amorphous Ga-Zn oxide (Ga:Zn = 1:1), Ga atom (with a share of the trapped electrons; neighbours O at 1.87, 1.93 and 1.97 Å; nearest metal Ga at 2.58 Å; 2.96 Å from the defect) at interstitial H (charge -1; as a hydroxyl; nearest metals Zn at 2.6 Å, Ga at 2.6 Å, Zn at 2.7 Å, Zn at 2.8 Å and Ga at 2.9 Å) / r²SCAN (remark: such values missed their lab check; a learned potential made the glass; metals trap two of the electrons) / quadrupole coupling C_Q of ⁷¹Ga 32.4 MHz / field-gradient asymmetry η 0.43
alpha-quartz SiO2 (P3221), N on O's site next to interstitial Li, charge +1, spin 1/2, about C1 symmetry, nucleus: O with 2 Si at 1.60 to 1.62 Å, 2.67 Å from the atom with the most spin / r2SCAN on HSE06 geometries (remark: in a test radical the isotropic part was over 25% off the all-electron value) / isotropic ¹⁷O hyperfine coupling a -3.76 MHz / axial ¹⁷O hyperfine coupling b (A∥ = a + 2b) -6.34 MHz
interstitial hydrogen near the HfO2/Ge(001) heterointerface, 3.8 Å into the amorphous HfO2 from interface 1, the upper (001) face of Ge against HfO2, bonded to 1 O at charge +1, bonded to 3 Hf at charge -1 / HISS (remark: one site in one model; one charge is only metastable; includes a wider rearrangement of the stack; its rebonding leaves an atom further out short of a bond; its depth differs with its charge; the same calculation in HSE06 missed its lab check) / transition level above valence band of Ge (+1/0) 2.55 eV / transition level above valence band of Ge (+1/-1) 1.42 eV
amorphous In-Ga oxide (In:Ga = 1:2), O atom (neighbours Ga at 1.79 Å (which has 4 O), Ga at 1.91 Å (5 O), In at 2.11 Å (5 O), In at 2.51 Å (6 O); 2.61 Å from the defect) at interstitial H (charge -1; as H on metal; nearest metals Ga at 1.6 Å, In at 2.5 Å, Ga at 2.7 Å, Ga at 2.8 Å and In at 3.5 Å) / r²SCAN (remark: not checked against measurements; a learned potential made the glass; usually not the lowest form at this charge; includes a lasting rearrangement of the glass; without the cell's charged background, about 0.2 eV higher per unit of positive charge; with the core hole its sign may differ) / initial-state O 1s binding-energy shift (relative to its element's mean in the defect-free film) 0.11 eV / initial-state O 1s binding-energy shift (relative to the same atom without the defect) 0.29 eV
one additional C atom incorporated in an amorphous Ta36Si14N50 matrix, averaged over cells, tunneling neglected / r2SCAN + harmonic transition-state theory (remark: not checked against measurements; a cell of the glass isn't fully settled; the settled glass's own saddles weren't calculated, which makes the barrier unsure; a most stable site has a host atom moved to another place, and a lower one may have been missed; mostly host atoms move at a saddle, so the prefactor is poor; for H in metallic glasses such barriers are mostly above the measured ones; a learned potential made the glass; may be off by several orders of magnitude) / log10 of the diffusivity in m²/s (25 °C) -61.9 / log10 of the diffusivity in m²/s (100 °C) -50.8 / log10 of the diffusivity in m²/s (400 °C) -31.2
aqueous conversion of [Cu(C2H6O2)(H2O)2]⁺ (distorted T-shaped, singlet, ligand bound by 1 alcohol OH, protonated at alcohol O and coordinated alcohol O) to [Cu(C2H6O2)(H2O)3]⁺ (tetrahedral, singlet, ligand bound by 1 alcohol OH, protonated at alcohol O and coordinated alcohol O), balanced by liquid water; ligand, in any protonation state: ethylene glycol / ωB97M-V/SMD//B3LYP-D4 with no outer waters (remark: not checked against measurements) / standard Gibbs energy change at 25 °C 7.7 kJ/mol
amorphous phase of In-Ga-Zn-O with 1:4:1 cation stoichiometry, Zn atom (bonded to 4 O; to 5 O without the defect; 2.20 Å from the defect) at an O vacancy (charge 0; the missing O was bonded to 1 In, 1 Ga and 1 Zn; nearest metals Ga at 1.5 Å, In at 1.6 Å, Zn at 2.2 Å, Ga at 3.3 Å and Ga at 3.6 Å) / r²SCAN (remark: such values missed their lab check; a learned potential made the glass) / quadrupole coupling C_Q of ⁶⁷Zn -9.7 MHz / field-gradient asymmetry η 0.60
the reaction Si3H8* → SiH3SiH2* + SiH3* on Si-terminated tetragonal MoSi2(112) precovered with 1.8 C6H6 per nm², 1.65 nm² cell / harmonic transition-state theory on optB88-vdW//rev-vdW-DF2 (remark: the same calculation in rev-vdW-DF2 missed its lab check on clean surfaces' barriers; only an estimate, as no saddle converged) / log10 of the forward rate constant in s⁻¹ (200 °C) 1.9 / log10 of the forward rate constant in s⁻¹ (300 °C) 3.5 / log10 of the forward rate constant in s⁻¹ (400 °C) 4.7 / log10 of the reaction probability per collision from the gas (300 °C, if the layer doesn't block it) -5.7
amorphous In-Ga-Zn oxide (In:Ga:Zn = 10:1:1), O atom (bonded to 3 In and 1 Ga; 3.03 Å from the defect) at an O vacancy holding two H (charge +2; as one H on metal and a hydroxyl; the missing O was bonded to 2 Ga and 1 Zn; nearest metals Ga at 1.8 Å, Zn at 1.9 Å, Ga at 2.8 Å, Ga at 3.2 Å and In at 3.5 Å) / r²SCAN (remark: not checked against measurements; a learned potential made the glass; without the cell's charged background, about 0.2 eV higher per unit of positive charge; with the core hole its sign may differ) / initial-state O 1s binding-energy shift (relative to its element's mean in the defect-free film) 0.09 eV / initial-state O 1s binding-energy shift (relative to the same atom without the defect) 0.04 eV
tungsten disulfide, primary knock-on tungsten atom, 2H polytype, 6-fold S-coordinated, 150-atom supercell at 0 K, r2SCAN+rVV10 lattice constants, recoil along [-0.32 1 -0.68 -0.47], 16° from the nearest bond direction, impact parameter 0.7 Å to the S atom 2.3 Å ahead, single trajectory at a 18.8 eV recoil / PBEsol on r2SCAN geometries (remark: not checked against measurements) / energy stored in the relaxed damage 9.26 eV
H2O on Rh(111) in the presence of preadsorbed EtCp (1.9 ligands/nm²), 1.57 nm² of surface per periodic cell / rev-vdW-DF2 / longest O-H bond length within the adsorbate 0.99 Å
clean (110) surface of In0.5Ga0.5As, Hf atom (bonded to 4 Cl, and to As of the surface) of intact adsorbed HfCl4, 0.69 nm⁻² coverage / PBEsol ΔSCF on r2SCAN+rVV10 geometries (remark: not checked against measurements; the alloy is an ordered stand-in; less sure, as electrons probably drifted into a level that the hole pulls down; less sure for a transition metal in a compound) / core-level Hf 4f7/2 binding-energy shift (relative to Hf bonded to 4 Cl in gaseous HfCl4) -2.44 eV
amorphous ZrSiO4, reaction Si-O + NH3 → Si-NH2 + H-O of one molecule with one Si-O bond, at one 1.64 Å bond picked for a low transition state, with the attacked Si bonded to 4 O, and the leaving O to 1 Si and 2 Zr at angles of 100° and 137° to the bond, in the product / r2SCAN+rVV10 (remark: a learned potential made the glass; other bonds change too) / distance from the attacked Si to the leaving O 2.96 Å / distance from the attacked Si to the molecule's N 1.76 Å / distance from the molecule's N to the transferred H 2.45 Å / distance from the leaving O to the transferred H 0.97 Å
isolated slab with 6 metal-atom layers built from bulk ferroelectric Pca21 HfO2 in the (111) orientation, polar axis c, with 1 × (OH⁻ added on the positive face and H⁺ added on the negative face), doped with 1 La for Hf and 1 interstitial H per 45 Å² cell, dopants in the outermost cation layer at the polarization's negative face / r2SCAN+rVV10 (remark: not checked against measurements; sensitive to the arrangement of H; the k-mesh can miss a band edge) / ionisation energy (polarization's positive face) 6.52 eV / ionisation energy (polarization's negative face) 5.04 eV / electron affinity (polarization's positive face) 2.35 eV / electron affinity (polarization's negative face) 0.87 eV / theoretical band gap (counting any surface states) 4.17 eV
α-In2Se3-structured AlInSe2Te monolayer ordered Se-Al-Te-In-Se from its bottom face, reversed form, fourfold metal above, in the cell of the polar form with fourfold metal below / HSE06 on r2SCAN+rVV10 geometries (remark: not checked against measurements) / valence band maximum relative to the vacuum above (at 0.13 of the way from Γ to M) -5.070 eV / conduction band minimum relative to the vacuum above (at Γ) -3.869 eV
hydroxylated monoclinic-phase HfO2(-111) at 2.3 terminal plus 2.3 bridging OH per nm², reaction O-H* + AsCl3 → O-AsCl2* + HCl (first ligand exchange), calculated in a cell of 1.31 square nanometers / transition-state theory on rev-vdW-DF2//r2SCAN+rVV10 (remark: r2SCAN+rVV10 missed its lab check on barriers; the products lie above the transition state; the reference surface relaxed to a lower form; the surface rearranged as it relaxed) / log10 of the rate constant of crossing the barrier in s⁻¹ (from the adsorbed state, 100 °C) 8.2 / log10 of the rate constant of crossing the barrier in s⁻¹ (from the adsorbed state, 200 °C) 9.1 / log10 of the rate constant of crossing the barrier in s⁻¹ (from the adsorbed state, 300 °C) 9.6 / log10 of the rate constant of crossing the barrier in s⁻¹ (from the adsorbed state, 400 °C) 10.1
fluorinated wurtzite ZnO(10-10) with 11.9 F/nm², ligand transfer F* + CH3COOH → CH3COO* + HF, which hands CH3COO to a top Zn atom (originally bonded to 4 F and 1 O), simulation cell with a 1.34 nm² cross-section parallel to the surface / transition-state theory on RPBE//r2SCAN+rVV10 (remark: r2SCAN+rVV10 missed its lab check on barriers; a lower path may exist; the surface is metastable, as it has a lower form) / log10 of the rate of crossing the barrier in s⁻¹ (from the gas at 1 Torr, per free site, 250 °C) -5.3 / log10 of the rate of crossing the barrier in s⁻¹ (from the gas at 1 Torr, per free site, 350 °C) -4.5
dimolybdenum carbide (Pbcn), Rh dissolved, Δμ_i ≤ 0 and vacancy E_f ≥ 0 as the only bounds on the rich limits, no limits from other compounds / r²SCAN (remark: this method missed its lab check) / equilibrium activation energy of diffusion by Mo vacancies, from its most stable site (Mo-rich) 4.85 eV / equilibrium activation energy of diffusion by Mo vacancies, from its most stable site (C-rich) 4.60 eV
NiSi (Pnma), randomly placed W atoms on Ni sites, 6.2 per 100 lattice sites, or 12% of the Ni sites, atoms at rest, averaged over directions / PBEsol + Kubo-Greenwood (remark: a cell changed shape, which a film might not allow) / residual resistivity 147 μΩ cm / residual resistivity per defect concentration 24 μΩ cm per % of sites
a-GaZnO (Ga:Zn = 2:1), O atom (bonded to 3 Ga and 1 Zn at 1.88 to 2.28 Å), quenched, defect-free, sample ID 5 / LAK on r2SCAN geometries (remark: such values missed their lab check; a learned potential made the glass) / quadrupole coupling C_Q of ¹⁷O -3.25 MHz
ReAl6 (Cmcm), Cl interstitial / GGA-PBEsol (remark: not checked against measurements; a lower pair with a displaced host atom isn't counted; a host atom left its site as it relaxed) / formation energy relative to that of Cl's most stable site (extreme Al-rich limit, where a native defect costs no energy) 0.70 eV / formation energy relative to that of Cl's most stable site (extreme Re-rich limit, where a native defect costs no energy) 0.00 eV / formation energy relative to that of Cl's most stable site (chemical potentials midway between their two extremes) 0.00 eV
Mo3Al (Pm-3n), Ni on Al's site, rich limits set by the pure elements or spontaneous vacancies, ignoring other compounds / PBEsol on r2SCAN geometries (remark: not checked against measurements) / solution energy (Mo-rich, Ni from bulk Ni) 0.13 eV / solution energy (Al-rich, Ni from bulk Ni) 1.09 eV
diffusion of Sn along the Mo(110)–TiN(111) coincidence boundary, TiN being Ti-terminated, periodic interface cell with 14:13 surface cells, 0.8° between the lattices, TiN strain 0.2% × -2.7% / r²SCAN (remark: this method missed its lab check; an idealized interface) / activation energy including any defect formation (along [-111]) 4.04 eV / activation energy including any defect formation (along [1-12]) 4.04 eV / activation energy in the easiest direction minus the bulk's -0.12 eV / activation energy in the easiest direction minus the bulk's, plus the segregation energy -0.87 eV
near-interface dangling-bond defect on a Si atom bonded to two other Si atoms and one O, in Al-doped HfO2/SiO2 on (001) silicon, 0.4 Å into the Si from interface 4, the lower (001) face of Si against SiO2, total charge 0, reaction: Si• + H2 → Si-H + H / r²SCAN (remark: one path at one site in one model; the released atom ends up bonded, not free; an end point may not be fully relaxed; more than one step, with one saddle converged; the same calculation in HSE06 missed its lab check) / reverse barrier 0.90 eV
reaction AlCl3* → AlCl2* + Cl* on Al-terminated RuAl(100) precovered with 1.9 chd per nm², 1.61 nm² cell, chd: 1,3-cyclohexadiene / harmonic transition-state theory on RPBE//rev-vdW-DF2 (remark: the saddle has no imaginary mode on a rigid slab; may be too fast, as any rise to the separated fragments isn't counted) / log10 of the forward rate constant in s⁻¹ (200 °C) 7.0 / log10 of the forward rate constant in s⁻¹ (300 °C) 8.0 / log10 of the forward rate constant in s⁻¹ (400 °C) 8.8 / log10 of the reaction probability per collision from the gas (300 °C, if the layer doesn't block it) 0.0
shorted FeCAP made of (001)-oriented Pca21 Hf0.5Zr0.5O2 and Mo(110) electrodes, t = 8 cation layers, ordered alloy, ε_xx = ε_yy = +2%, bcc Mo strained to film, monodomain, abrupt interfaces, P = 0 for cubic fluorite / PBEsol on r2SCAN+rVV10 geometries (remark: the same calculation in HSE06 missed its lab check) / electron barrier (interface that the polarization points toward) 1.37 eV
A-lanthanum oxide, vanadium at the La position, total magnetization (μB): 3 for q = -1, 4 for q = -2, metastable minimum for q = -1 / DD-r2SCAN (remark: it has rearranged away from the named sites; such values missed their lab check) / relaxation energy (charge -1, from the geometry of charge -2) 1.23 eV / Huang Rhys factor (charge -1, from the geometry of charge -2) 37 / effective phonon energy (charge -1, along the -1/-2 configuration coordinate) 29 meV / relaxation energy (charge -2, from the geometry of charge -1) 1.11 eV / Huang Rhys factor (charge -2, from the geometry of charge -1) 32 / effective phonon energy (charge -2, along the -1/-2 configuration coordinate) 30 meV
second transition state in the aqueous cleavage of the Ge-O bond of Ge(OH)3-OSiH3 (a cluster model of SiGe's oxide) by H3PO4, 1 further explicit water, etchant at 1 mol/L, associative path; at this point: H transfer / ωB97M-V/SMD//B3LYP-D4 / Ge-O Wiberg bond order (bond to the leaving group) 0.45 / intrinsic atomic orbital charge on the central Ge 1.73 e / intrinsic atomic orbital charge on the leaving O -0.90 e
W₁ on 3% biaxially strained (tensile) graphene / r2SCAN+rVV10 (remark: this method missed its lab check on metal adatoms; functionals disagree on its spin) / adsorption energy from the free atom (negative if bound) -0.776 eV
V-doped 4H-SiC (P6₃mc, 1.3×10²¹ cm⁻³, 2.78% of C sites substituted), neutral dopants in a periodic cell, on a hexagonal site adjacent to 4 Si, pure-host r2SCAN lattice, site symmetry m, spin-orbit coupling excluded / r²SCAN (remark: not checked against measurements; another form is close in energy, and other methods may prefer it) / theoretical mean energy of the third-lowest majority-spin impurity band in the gap (above the valence band edge) 1.47 eV / theoretical bottom of the third-lowest majority-spin impurity band in the gap (above the valence band edge) 1.21 eV / theoretical top of the third-lowest majority-spin impurity band in the gap (above the valence band edge) 1.61 eV / filling of the third-lowest majority-spin impurity band in the gap 100 % / share on V of the third-lowest majority-spin impurity band in the gap 69 % / share on V's neighbors of the third-lowest majority-spin impurity band in the gap 9 %
NH2/NH-terminated β-Si3N4(0001) (6.0 NH2 nm⁻², 6.0 NH nm⁻²), band of the Si-N stretch of NH2 bonded to Hf and Si (the lower in wavenumber of 2 such; one mode per cell) at the reacting site after the step N-H* + HfBr4 → N-HfBr3* + HBr, cell covering 1.5 square nanometres / GGA-PBEsol (remark: the product may have lower forms) / mean length of the stretching bonds 1.794 Å
zinc-blende ZnTe, Sn at the Zn position, total magnetic moment 0 μB for q = +2 and 1 μB for q = +1 / HSE (remark: such barriers missed their lab check, and real ones can be far lower) / Marcus capture barrier (electron capture at charge +2) 1.08 eV / classical capture barrier from the configuration-coordinate curves (hole capture at charge +1) 0.18 eV / Marcus capture barrier (hole capture at charge +1) 0.13 eV